{"formula": "Ag₄Au₃Zn₄", "sg": "Imm2", "xc": "r2SCAN", "L* value": 91, "colour parameter a*": -1, "CIE 1976 b* coordinate": 5, "CIE 1976 a,b chroma": 5}
{"formula": "CuScSi", "sg": "P2₁/m", "xc": "r2SCAN", "L* value": 77, "colour parameter a*": -2, "CIE 1976 b* coordinate": 2, "CIE 1976 a,b chroma": 3}
{"formula": "Ca2MgAu4Sn3", "sg": "P-4m2", "xc": "r2SCAN", "L* value": 77, "colour parameter a*": 3, "CIE 1976 b* coordinate": -1, "CIE 1976 a,b chroma": 3}
{"formula": "Hf₂Ni₄ScSi₄", "sg": "Immm", "xc": "r2SCAN", "L* value": 75, "colour parameter a*": 2, "CIE 1976 b* coordinate": 0.00, "CIE 1976 a,b chroma": 2}
{"formula": "Cr₂Nb₃Ru", "sg": "P4/mmm", "xc": "r2SCAN", "L* value": 82, "colour parameter a*": -1, "CIE 1976 b* coordinate": 1, "CIE 1976 a,b chroma": 2}
{"formula": "Au₂ScZr", "sg": "Pm", "xc": "r2SCAN", "L* value": 77, "colour parameter a*": 1, "CIE 1976 b* coordinate": 8, "CIE 1976 a,b chroma": 8}
{"formula": "HfSbSe₄", "sg": "C2/m", "xc": "r2SCAN+rVV10", "L* value": 65, "colour parameter a*": -2, "CIE 1976 b* coordinate": 5, "CIE 1976 a,b chroma": 6}
{"formula": "La₂OScZn", "sg": "P4/mmm", "xc": "r2SCAN", "L* value": 82, "colour parameter a*": -4, "CIE 1976 b* coordinate": 5, "CIE 1976 a,b chroma": 7}
{"formula": "Ca2Rh3GaGe4", "sg": "P-4m2", "xc": "r2SCAN", "L* value": 76, "colour parameter a*": 3, "CIE 1976 b* coordinate": 3, "CIE 1976 a,b chroma": 4}
{"formula": "CaPt6B4", "sg": "P-3m1", "xc": "r2SCAN", "L* value": 72, "colour parameter a*": 5, "CIE 1976 b* coordinate": 6, "CIE 1976 a,b chroma": 8}
{"formula": "GeOPtSc₄", "sg": "Cmcm", "xc": "r2SCAN", "L* value": 74, "colour parameter a*": -2, "CIE 1976 b* coordinate": 4, "CIE 1976 a,b chroma": 5}
{"formula": "RuSc₂", "sg": "I4/mmm", "xc": "r2SCAN", "L* value": 71, "colour parameter a*": 2, "CIE 1976 b* coordinate": 1, "CIE 1976 a,b chroma": 2}